{"compound": "Ag3 Au1 In1", "space_group": "R3m", "method": "PBEsol", "DOS within ~0.2 eV of E_F [states/eV per atom]": 0.279}
{"compound": "Cr2 Hf1 Mo4 Nb1", "space_group": "P4/mmm", "system": "with the lattice vectors of HfNbW2Mo4", "method": "AM05", "remark": "doubtful: the average over energy may be far from the value at the Fermi level itself, and can even change the other way", "DOS within ~0.2 eV of E_F [states/eV per atom]": 0.753}
{"compound": "Si1 Ti1", "space_group": "Cmmm", "system": "-1% [001] uniaxial strain", "method": "PBEsol", "DOS within ~0.2 eV of E_F [states/eV per atom]": 0.581, "average electron speed at the Fermi level [10⁵ m/s]": 4.634, "energy relative to the unstrained structure [meV/atom]": 0.712, "axial stress under uniaxial loading (tensile positive) [GPa]": -1.647}
{"compound": "N3 Ta1 V1 W1", "space_group": "Amm2", "method": "TPSS", "DOS within ~0.2 eV of E_F [states/eV per atom]": 0.422}